Calculated properties

[GGA-PBEsol] tetragonal Cs2MgBr4(100) surface (I4/mmm, tetragonal), film 5.4 angstroms in thickness: CBM depth below vacuum = 1.8 eV
[HSE] orthorhombic Cd3HgO4(010) surface (Pmn2_1, orthorhombic), film 12.7 angstroms in thickness: CBM depth below vacuum = 5.5 eV
[r²SCAN] orthorhombic Cd2HgSe2Te(100) surface (Imm2, orthorhombic), film 11.0 angstroms in thickness: CBM depth below vacuum = 4.4 eV
[rVV10] monoclinic ZrSnSe4 (P2_1/m, monoclinic), ultrathin sheet, thickness of 2 layers: CBM depth below vacuum = 5.5 eV
[optB86b-vdW] monoclinic Cd2SnBr6 (C2/m, monoclinic), ultrathin sheet, thickness of 2 layers: CBM depth below vacuum = 4.1 eV
[r²SCAN] tetragonal Li2SrGeS4(100) surface (I-42m, tetragonal), film 9.8 angstroms in thickness: CBM depth below vacuum = 3.9 eV
[r²SCAN] RbK2P (Fm-3m), (110) surface, 8.4 Å film: CBM depth below vacuum = 2.2 eV
[HSE] Sn3S2Se4, sheet: CBM depth below vacuum = 5.0 eV
[N12] monoclinic W2Mo3S10 (Cm, monoclinic), ultrathin sheet, layer number N = 1: CBM depth below vacuum = 4.0 eV
[GGA-PBEsol] monoclinic Fr5Br2I3(110) surface (C2/m, monoclinic), film 5.1 angstroms in thickness: CBM depth below vacuum = 2.0 eV
[mTASK] tetragonal RbAuS2(100) surface (P4/mbm, tetragonal), film 15.3 angstroms in thickness: CBM depth below vacuum = 3.8 eV
[r²SCAN] LiAlSe2 (I-42d), (110) surface, 6.2 Å film: CBM depth below vacuum = 3.3 eV
[r²SCAN] tetragonal Mg2NF(110) surface (I4_1/amd, tetragonal), film 4.4 angstroms in thickness: CBM depth below vacuum = 3.9 eV
[HSE06+D3] Mo2S3Te (C2/m), sheet, 3 layers (remark: doubtful): CBM depth below vacuum = 3.6 eV
[HSE06+D3(BJ)] monoclinic Bi2Sb3GaTe9 (Cm, monoclinic), ultrathin sheet, thickness of 2 layers (remark: doubtful: this k-mesh is coarse for a metal): CBM depth below vacuum = 4.7 eV
[r2SCAN+SOC] rhombohedral La2AsBi(11-20) surface (R-3m, rhombohedral), film 8.9 angstroms in thickness: CBM depth below vacuum = 3.3 eV
[GGA-PBEsol] stannite Cu2CdGeS4(100) surface, film 5.5 angstroms in thickness: CBM depth below vacuum = 4.6 eV
[r²SCAN] rhombohedral In2Ga3PSb4(11-20) surface (R3m, rhombohedral), film 8.7 angstroms in thickness: CBM depth below vacuum = 3.9 eV
[BLYP] monoclinic Tl2HfSe3(010) surface (P2_1/m, monoclinic), film 5.9 angstroms in thickness: CBM depth below vacuum = 3.5 eV
[GGA-PBEsol] Cd3ZnSe3Te (Cm), (010) surface, 10.7 Å film: CBM depth below vacuum = 4.2 eV
[HSE] AgZn2GaS4 (I-42m), (100) surface, 13.7 Å film: CBM depth below vacuum = 4.5 eV
[HSE] tetragonal AlSb(100) surface (P4_2/mnm, tetragonal), film 15.0 angstroms in thickness: CBM depth below vacuum = 4.6 eV; vs experiment: AlSb (zincblende, F-43m): electron affinity = 3.65 eV
[GGA-PBEsol] InNbO3, neutral In vacancy in a sheet, 30-atom cell (remark: doubtful): CBM depth below vacuum = 4.8 eV
[GGA-PBEsol] Hf3ZrS2Se6, neutral Hf vacancy (site 3 of 3) in a sheet, 36-atom cell: CBM depth below vacuum = 5.0 eV